Simulation summary

When CoFe (Pm-3m) is measured, the saturation moment per atom is 2.5 μB (0 K). At the r2SCAN level, B2 CoFe (Pm-3m) shows a net moment of 2.37 μB/atom.
According to PBEsol, SrCoOSe (Cmcm) (lattice parameters set to BaCoOSe values) has a net moment of 0.74 μB/atom.
Experimentally, unstrained CoPd (Fm-3m) has a saturation moment per atom of 1.16 μB (extrapolated to 0 K and infinite field, magnetic induction). At the PBE level, CoPd (C2/m) ((100) biaxial strain, ε = -1%) shows a net moment of 1.10 μB/atom.
According to LDA+U, Sb2MnFeO6 (R3) (remark: not the ground state) has a net moment of 0.71 μB/atom.
According to PBE+U, cubic SrVO3 (Pm-3m) (remark: doubtful) has a net moment of 0.20 μB/atom.
At the PBE level, Ru2PtCuAl2 (P4mm) (remark: not the ground state) shows a net moment of 0.24 μB/atom.
According to PBE+U, Li4RuCoO6 (C2) has a net moment of 0.00 μB/atom.
At the r2SCAN level, Mn2SnS4 (Cmmm) ((001) biaxial strain, ε = +2.4%) shows a net moment of 0.00 μB/atom.
At the r2SCAN level, sarcopside-type Fe3P2O8 shows a net moment of 0.00 μB/atom.
According to rSCAN, Mn3Co3Sn2 (P-4m2) ((001) biaxial strain, ε = -2.4%) has a net moment of 1.82 μB/atom.
According to BLYP, TiRuO4 (P2_1/c) (at p = 5 GPa) has a net moment of 0.04 μB/atom.
Experiment gives unstrained Ni (Fm-3m) a saturation moment per atom of 0.616 μB (extrapolated to 0 K). At the PBE level, fcc nickel (-0.8% strain applied along the [001] axis) shows a net moment of 0.64 μB/atom.
According to PBEsol, MnVCS (P3m1) ((0001) biaxial strain, ε = -1.2%) has a net moment of 0.34 μB/atom.
At the r2SCAN level, HfZrCrN3 (P3m1) (-0.75% strain applied along the [1-100] axis) shows a net moment of 0.00 μB/atom.
According to PBE, LuYCo4 (F-43m) ((001)-layered antiferromagnetic order) has a net moment of 0.00 μB/atom.
According to HSE06, CuMnO2 (C2/m) ([001], [010] shear strain component = +3.6%) (remark: not the ground state) has a net moment of 1.00 μB/atom.
According to PBE, ScCrO3 (scandium chromite) (R3c) ((0001)-layered antiferromagnetic order) has a net moment of 0.00 μB/atom.
At the PBEsol level, Fe2IrPdNi4 (Pmmm) shows a net moment of 1.17 μB/atom.
When SrRuO3 (orthorhombic) is measured, the saturation moment per atom is 0.28 μB (low temperature). According to LDA, tetragonal perovskite monostrontium ruthenate (I4/mcm) has a net moment of 0.28 μB/atom.
At the PBEsol level, CdMn2ZnTe4 (Cm) (-2% biaxial strain in the (001) plane) shows a net moment of 1.25 μB/atom.
At the mBJ level, NaY2FeO6 (R-3) (-1.5% strain applied along the [0001] axis) shows a net moment of 0.30 μB/atom.
According to LDA (VWN), Co4AlSi (P-6m2) has a net moment of 0.00 μB/atom.
According to PBE, TiBiFe2O6 (R3) (+1.5% biaxial strain in the (0001) plane) has a net moment of 0.01 μB/atom.
According to WC, YVO3 (Imma) (+2% strain applied along the [010] axis) has a net moment of 0.40 μB/atom.